Calculated properties

formula; space group; system; method; valence band maximum below the vacuum level [eV]
nickel molybdate (011); Cmcm; terminated by 3 O, with O beneath, from the bulk band edges; HSE06 hybrid DFT; 8.9